At the B3LYP-D4/C-PCM level, the first transition state in the aqueous cleavage of the Si-Si bond of SiF-Si at a corner of a ten-atom cage cut from silicon and capped with H, as on a (111) face (a cluster model of silicon) by HF with H3O⁺ (3 further explicit waters, etchant at 1 mol/L, its parts already together, associative path; at this point: Si-F forms and H transfer) shows an internuclear distance of the scissile Si–Si bond to the leaving group of 2.434 Å, an absolute value of the imaginary frequency of 100 1/cm, a length of the forming Si–F bond of 2.002 Å and an angle between the incoming and leaving groups at the reaction center of 171 °.
At the DFT-r2SCAN level, an O atom (bonded to 4 Zn; 2.87 Å from the defect) at an O vacancy holding one H (charge -1; as H on metal; the missing O was bonded to 2 Ga and 1 Zn; nearest metals Ga at 1.6 Å, Zn at 2.0 Å, Ga at 2.9 Å, Zn at 3.0 Å and Zn at 3.3 Å) in amorphous gallium zinc oxide with an atomic Ga:Zn ratio of 1:5 (remark: not checked against measurements; a learned potential made the glass; metals trap two of the electrons, and in HSE06 such forms are almost never as stable as charge +1; without the cell's charged background, about 0.2 eV higher per unit of positive charge; with the core hole its sign may differ) shows an initial-state O 1s core-level binding energy shift relative to the O average in the defect-free film of 0.23 eV and an initial-state chemical shift of the O 1s XPS binding energy from the same atom's defect-free value of 0.09 eV.
According to PBEsol on HSE06 geometries, a C-on-O substitution next to a Ga-on-Zr substitution in m-zirconium dioxide (charge +2, spin 1/2, on the O site with 3 Zr at a mean 2.09 Å, about C1 symmetry, nucleus: Zr with 7 O at 2.05 to 2.30 Å, 3.47 Å from the atom with the most spin) (remark: the isotropic part lacks core polarization) has a ⁹¹Zr dipolar hyperfine term T (A∥ = a_iso + 2T) of -1.58 MHz.
According to DFT-HSE06, a La-on-Al substitution next to the O vacancy in α-aluminum oxide (total magnetization (μB): 1 for q = +3, 0 for q = +2) (remark: such values missed their lab check) has a ħω_eff, charge state q = +3, along the +3/+2 configuration coordinate of 56 meV, a lattice relaxation energy in charge state +2, starting from the relaxed structure of charge state +3 of 1.55 eV, a Huang–Rhys factor S for relaxation in charge state +2 from the geometry of charge state +3 of 22, a ħω_eff, charge state q = +2, along the +3/+2 configuration coordinate of 63 meV and an emission FWHM at 0 K for electron capture in charge state +3 of 0.80 eV.
At the DFT-r2SCAN level, a freestanding 1.13-nm-thick (10-11)-oriented thin film of niobium disilicide [P6_222] (29 atomic planes thick, silicon outermost on each side, initially 0.67 Å from the silicon plane beneath) (remark: this method missed its lab check on elements' work functions; partly reconstructed from the ideal cut) shows a work function of 5.01 eV.
According to ωB97M-V/SMD//B3LYP-D4, the aqueous cleavage of the Si-N bond of Si(OPO(OH)2)(OH)2-NHSiH3 (a cluster model of nitride in phosphoric acid) by water (helped by NH3) (3 extra explicit H2O, [etchant] = 1 M, associative pathway) (remark: this method missed its lab check; the change with temperature is unreliable; ωB97M-V's Si-N barriers are far below those from measured etch rates) has a Gibbs energy of activation at 80 °C taken as the largest increase from the reactants or any preceding minimum of 53.7 kJ mol⁻¹ and a log₁₀(k_TST/s⁻¹) per bond (80 °C, [etchant] = 1 M) of 4.9.
At the RPBE at r²SCAN's lattice level, an Al-on-Y substitution next to a Ge-on-Y substitution in cubic yttria [Ia-3] (charge -1, C1 symmetry, local vibrational mode: the 3rd highest of 3 found about its light atoms, mostly of atoms other than the defect's Al) (remark: its lab check passed, but had no case like this; may lie within the host's longitudinal optical band) shows an ω_harm of 615 1/cm.
At the rev-vdW-DF2 level, gaseous Fe(C10H14N)2 (C10H14N has SMILES c1cc[c-](CN2CCCC2)c1) (from the crystal with space group Pbcn, 4 formula units per primitive cell) shows a dipole moment of 0.60 D and an average length of the Fe–C bonds of 2.033 Å.
According to DFT-r2SCAN, CdTe (F-43m) with Al on 6.25% of the Cd sites (9.0×10²⁰ cm⁻³) (periodic array of neutral dopants, at the undoped r2SCAN+rVV10 lattice) (remark: not checked against measurements; rough, as the carriers share unlike valleys) has a direction-averaged linear strain of the lattice at zero stress of 0.047 %, a doping-induced linear strain coefficient β (ε = βN) of 0.52 Å3 and a calculated bandgap shift caused solely by the dopants' lattice strain of -0.005 eV.
At the DFT-HSE06 level, substitutional Bi next to interstitial Cl in diamond cubic silicon (total magnetization (μB): 1 for q = +1, 0 for q = 0) (remark: it has rearranged away from the named sites; one charge is never the lowest (negative U); the pair isn't bound at some charges; such energies were too low in their lab check) shows a vertical optical emission energy, conduction band to defect, charge +1 before capture of 0.56 eV, a vertical absorption energy for exciting an electron from the defect at charge 0 to the conduction band of 0.82 eV, a vertical emission energy for radiative capture of a hole by the defect in charge state 0 of 0.32 eV and a vertical photoionization energy for hole emission from charge state +1 of 0.59 eV.
At the r²SCAN+rVV10 level, Hf(NMe2)4 adsorbed on fluorinated rutile SnO2(110), with 4.7 terminal F and 4.7 bridging F per nm² (coverage 0.78 per nm², reacted: its Hf on 2 F, rearranged, and in the adsorbate 1 N-N bond formed) (remark: not checked against measurements; electrons probably enter the slab's conduction band, so it's sensitive to the cell and method; depends on the slab's thickness; other products may be lower) shows a reactive adsorption energy from the gas (negative if exothermic) of -3.29 eV.
According to rev-vdW-DF2, the band of the antisymmetric N-H stretch of NH2 bonded to Hf (2 modes per cell) at the reacting site after the step N-Hf(NH2)(NMe2)2* + NH3 → N-Hf(NH2)2(NMe2)* + HNMe2 (earlier: Hf(NMe2)4 binds at N-H and loses NMe2 as HNMe2, then NH3 replaces the grafted group's NMe2 with NH2, releasing HNMe2) on β-Si3N4(0001) (NH2: 6.0 nm⁻², NH: 6.0 nm⁻²) (1.5 nm² per periodic cell) (remark: not checked against measurements; the product may have lower forms) has an infrared intensity I_⊥ (per cell, field perpendicular to the surface plane) of 0.4 km/mol.
At the DFT-r2SCAN level, interstitial H in NbB2 [P6/mmm] (under 1 bar of H2, if no compound forms) (remark: not checked against measurements; the real crystal is probably full of vacancies, unlike this ideal one) shows a common logarithm of the equilibrium H-to-host atom ratio in solid solution at 100 °C of -35.9, a common logarithm of the equilibrium H-to-host atom ratio in solid solution at 400 °C of -21.5 and a common logarithm of the equilibrium H-to-host atom ratio in solid solution at 800 °C of -14.8.
At the HISS + transition-state theory with a kT/h prefactor level, a Si dangling bond back-bonded to three C atoms near the Al2O3/4H-SiC(0001) interface (0.8 Å into the 4H-SiC from interface 1, the Si face, (0001), of 4H-SiC against Al2O3, total charge 0, reaction: Si-H → H in one of that atom's back bonds) (remark: one path at one site in one model; the same calculation in HSE06 missed its lab check) shows an order of magnitude, log10(k/s⁻¹), of the forward rate with zero-point vibrational energy correction at 125 °C of -31.9, an order of magnitude, log10(k/s⁻¹), of the forward rate with zero-point vibrational energy correction at 400 °C of -13.4, a log10(k_rev/s⁻¹) with zero-point energy correction at 125 °C of 11.0 and a log10(k_rev/s⁻¹) with zero-point energy correction at 400 °C of 12.0.
According to PBE0-D3(BJ)//ωB97X-D3(BJ), the formation of PtO(PF3)3 and N2 from Pt(PF3)3 and N2O by gas-phase O-atom transfer (remark: the same calculation in ωB97M-V missed its lab check on activation energies; strong spin-orbit coupling is left out; a far lower saddle may exist) has an enthalpy of the activated complex at 298 K relative to the separated-reactant asymptote (triplet route, elementary step 1 of 2) of 257.0 kJ mol⁻¹.
According to HSE06-D3(BJ)//r²SCAN+rVV10 with a CCSD(T) cluster correction, the etch step (*O)3Si(OH) + HCl(g) → (*O)2SiCl(OH) + *OH (HCl breaking the Si-O back bond) on a-SiO2 (1.4 free OH nm⁻²) (Si site with initial Si-O bond lengths of 1.62, 1.63, 1.65 and 1.66 Å, cleavage of the 1.66 Å bond, 1.45 nm² surface cell) (remark: r2SCAN+rVV10 missed its lab check on barriers; one patch of a glass that a learned potential made; one site of one small amorphous model; the surface is metastable, as it has a lower form) has an E_act (adsorbed reactants → TS) of 1.05 eV, a ΔE_TS vs. isolated reactants of 0.68 eV and an E_a,rev of 2.02 eV.
At the r²SCAN+rVV10 with HSE06 band edges level, an Au-on-Sb substitution in rhombohedral antimony(III) telluride (at chemical potentials of 0 eV (Au) and 0 eV (Sb) with respect to the elemental reference phases) (remark: an unsure finite-size correction; not checked against measurements) shows a defect formation energy ΔH_D,q (q = -2, E_F = E_V) of 0.57 eV and an energy of defect formation with the Fermi level at the gap centre of 0.14 eV.
At the harmonic transition-state theory on r²SCAN+rVV10//rev-vdW-DF2 level, the reaction SiHBr2* → SiBr2* + H* on Sc/Si-terminated ScSi(010) (axes c < a < b) (remark: the same calculation in rev-vdW-DF2 missed its lab check on barriers; an adsorbate has partly split; only an estimate, as no saddle converged) shows a log10 k_fwd (s⁻¹) at 200 °C of 11.3, a log10 k_fwd (s⁻¹) at 300 °C of 11.7 and a log10 k_fwd (s⁻¹) at 400 °C of 12.0.
According to a collision-limit estimate on CCSD(T)//PBE0-D3(BJ), the gas-phase reaction ZrCl3(OSiH3) → ZrCl2(OSiH3) + Cl (remark: not checked against measurements) has a common logarithm of an upper bound on the high-pressure-limit rate constant in s⁻¹ at 200 °C of -35.3, a common logarithm of an upper bound on the high-pressure-limit rate constant in s⁻¹ at 300 °C of -26.1 and a common logarithm of an upper bound on the high-pressure-limit rate constant in s⁻¹ at 400 °C of -19.6.
According to DFT-r2SCAN, an additional O atom in a-Ru50Ti50 (single supercell, lowest-energy position, d(Ti) = 1.94, 1.95, 1.97, 1.98 Å) (remark: a learned potential made the glass) has a wavenumber of the lowest of three localised oxygen modes in a rigid host of 375 1/cm, a median of the three oxygen vibration frequencies in the frozen-host approximation of 408 1/cm and a vibrational frequency ν_max of O (highest of 3 modes, fixed host) of 590 1/cm.
According to DFT-r2SCAN, a C antisite on the Si site next to a Mg-on-Si substitution in 4H-silicon carbide [P6_3mc] (4H polytype, charge -2, C1 symmetry, atom: the defect's C, with 4 C as neighbours) has a single-atom spring constant k_max along the stiffest direction with all other atoms clamped of 24.9 eV/Å², an on-site IFC (intermediate axis, other atoms fixed) of 20.1 eV/Å² and an on-site force constant along the softest direction (all other atoms fixed) of 19.7 eV/Å².
According to r²SCAN+rVV10, the etch step (*Ge)2Ge(OH)2 + H2O(g) + H2O(g) → (*Ge)Ge(OH)3 + *GeH + H2O(g) (H2O breaking the Ge-Ge back bond, with a second H2O as the proton's relay; once the site has reacted with 1 H2O) on Ge(100)-(2×1), with one H on each dimer atom (1.28 nm² cell) (remark: this method missed its lab check on barriers) has an E_act (adsorbed reactants → TS) of 2.22 eV, a ΔE_TS vs. isolated reactants of 1.13 eV and a backward barrier from the surface-bound products of 1.33 eV.
According to DFT-PBEsol, Ca-substituted ZnO in the layered hexagonal phase, kept flat, with Ca at 8.33% cation-site occupancy (epitaxially strained to the (0001) plane of the wurtzite phase at 0% biaxial strain, single Zn44Ca4O48 SQS) (remark: not checked against measurements) has a ΔE relative to the wurtzite film of 217.1 meV per formula unit.
According to ωB97X-D3(BJ), the encounter complex for gas-phase conversion of RuCl4 and SiH(CH3)3 into RuHCl3 and SiCl(CH3)3 by ligand exchange (calculated as a singlet) has a distance between the Si and Cl atoms that become bonded in the reaction of 3.41 Å and a MBO of the Si–Cl bond that forms in the reaction of 0.03.